Calculated properties

- TbZnSn [P6₃/mmc, hexagonal]: DFT (r2SCAN) temperature coefficient of resistance (TCR) at 300 K 0.35 % per K, volume resistivity at 77 K 5.6 μΩ-cm, lowest 8 nm nanowire resistivity among the three axes at 300 K 63 μΩ-cm, current-weighted carrier mean free path ℓ (300 K) 18 nm, Drude relaxation time at 300 K 30 fs, electronic contribution to the thermal conductivity at 300 K (Wiedemann–Franz law) 24 W/m-K
- Ca2Ru3O8 [C2/m]: DFT (r2SCAN) nearest-neighbour bond length d(Ru–O) 1.96 Å, nearest-neighbour bond length d(Ca–O) 2.30 Å
- Na₂Mn₃Cl₈ [R3̄m, rhombohedral], absolute temperature 300 K: r2SCAN+U lattice thermal conductivity κ_L in the a direction 1.7 W/m-K, LTC along the b-axis 1.7 W/m-K, κ_ph ∥ c 1.1 W/m-K
- strontium ye'elimite (Sr₄Al₆O₁₂(SO₄)) [I4̄3m, cubic]: DFT (r2SCAN) calculated electronic band gap 4.62 eV
- manganese fluorosilicate [R3̄, rhombohedral]: r2SCAN+U average self-force constant of Mn 158 N/m, average self-force constant of Si 623 N/m, average self-force constant of F 185 N/m
- Na₂BSO₄F₃ [P1̄, triclinic]: DFT (r2SCAN) specific heat at constant volume at 298 K 0.882 kJ/(kg K)
- Cu2MgSiTe4 [I-42m]: r2SCAN+rVV10 and r2SCAN (remark: signs depend on the cell's orientation) piezoelectric coefficient d14 -1.2 pC/N, piezoelectric coefficient d36 -0.4 pC/N
- Ca₅As₄ [Cmce, orthorhombic], positive charge carriers (holes): HSE06+SOC (S²σ/τ)_max at T = 300 K 4.2 ×10¹⁰ W/(m K² s), (S²σ/τ)_max at T = 600 K 9.9 ×10¹⁰ W/(m K² s), (S²σ/τ)_max at T = 900 K 16 ×10¹⁰ W/(m K² s)
- YZr4O9 [P1]: hybrid DFT (HSE06) electronic contribution to the dielectric constant 6.20, RI 2.49, n_max − n_min 0.742, reflectance in the transparent region below the gap 0.182, clamped-ion polarisability 26.0 Å³ per formula unit
- BiCu2GaSe4 [I-42m]: DFT (r2SCAN) n_o 3.335, refractive index n_c (E ∥ c) 3.126
- Y₃MgAlS₇ [P6₃, hexagonal]: hybrid DFT (HSE06) electronic contribution to the dielectric constant 5.85, RI 2.42, n_max − n_min 0.000, reflectance in the transparent region below the gap 0.172, clamped-ion polarisability 37.0 Å³ per formula unit
- delafossite silver ferrite [R3̄m, rhombohedral]: r2SCAN+U root mean square atomic displacement (Ag, ∥ c, 298 K) 0.072 Å, root mean square atomic displacement (Ag, ⊥ c, 298 K) 0.106 Å, root mean square atomic displacement (Fe, ∥ c, 298 K) 0.085 Å, root mean square atomic displacement (Fe, ⊥ c, 298 K) 0.068 Å, root mean square atomic displacement (O, ∥ c, 298 K) 0.076 Å, root mean square atomic displacement (O, ⊥ c, 298 K) 0.079 Å